DFT results

BaSrGe2Se4 (space group P2/m, No. 10) by optB88-vdW → conduction-band effective mass 0.24 m_0
HP1-silicon(IV) sulfide, -2.4% [001] uniaxial strain by GLLB-SC → conduction-band effective mass 0.70 m_0
C2H5N3O3 (space group Cc, No. 9), at 3 gigapascals by HISS → conduction-band effective mass 1.95 m_0
BaZrN2 (space group P4/nmm, No. 129), +3% [001] uniaxial strain by TASK → conduction-band effective mass 0.35 m_0
C7H5P (space group Pc, No. 7) by r2SCAN+D3(BJ) → conduction-band effective mass 2.16 m_0
Ag3InP2O8 (space group C2/m, No. 12), (001)-plane biaxial strain: +3%, cell clamped out of plane by AK13 → conduction-band effective mass 0.50 m_0
strontium metaborate (space group Cccm, No. 66) by r2SCAN-L → conduction-band effective mass 0.90 m_0
Sb2Se2Te (space group R-3m), +2% uniaxial strain along [0001], other dimensions held by rVV10 (remark: doubtful: the gap is so narrow that the bands may be inverted) → conduction-band effective mass 0.10 m_0
C16H4Cl4N4 (space group P-1, No. 2), (001)-plane biaxial strain: +1%, cell clamped out of plane by r2SCAN+rVV10 → conduction-band effective mass 3.19 m_0
CsK2Cu3C6 (space group C2/m, No. 12) by HSE06 hybrid DFT → conduction-band effective mass 0.54 m_0
Al2PSb (space group I-42d, No. 122), -2.4% [100] uniaxial strain by DFT (PBEsol) → conduction-band effective mass 0.33 m_0
monoclinic benzene (C6H6), at 0.5 gigapascals by DFT-LDA → conduction-band effective mass 1.12 m_0
FrRbNaSb (space group P-3m1, No. 164) by LAK → conduction-band effective mass 0.14 m_0
Ba3ZnS4 (space group R-3c, No. 167) by SG4 → conduction-band effective mass 0.87 m_0
InAlPAs (space group Pmm2, No. 25) by GLLB-SC (remark: doubtful) → conduction-band effective mass 0.32 m_0
BaTeWO6 (space group P3, No. 143) by MS2 → conduction-band effective mass 1.30 m_0
SnSi5N8 (space group I-4, No. 82) by vdW-DF3-opt2 → conduction-band effective mass 0.39 m_0
wurtzite GaAs (space group P63mc), +3.6% shear strain between [0001] and [1-100] by v2-sregTM → conduction-band effective mass 0.05 m_0 [observed: GaAs (phase not stated): electron mass 0.07 m_e (2.5e+18 carriers per cm³, 4.2 K, Shubnikov-de Haas effect)]
C13H10N4O5 (space group C2, No. 5), (010)-plane biaxial strain: -1.5% by r2SCAN+D3(BJ) (remark: doubtful) → conduction-band effective mass 3.76 m_0
SrSn3Ti4O12 (space group Amm2, No. 38), at 4 gigapascals by r2SCAN meta-GGA (remark: doubtful) → conduction-band effective mass 1.07 m_0
Ga2Al2B3N7 (space group Imm2, No. 44) by TASK → conduction-band effective mass 0.57 m_0
C18H14O2Se2 (space group P-1, No. 2) by rVV10 (remark: doubtful) → conduction-band effective mass 1.09 m_0
caesium bismuth telluride (space group C2/m, No. 12), (100)-plane biaxial strain: +1% by HSEsol → conduction-band effective mass 0.26 m_0
Cs2Ag2HfSe4 (space group C222) by r2SCAN meta-GGA → conduction-band effective mass 0.35 m_0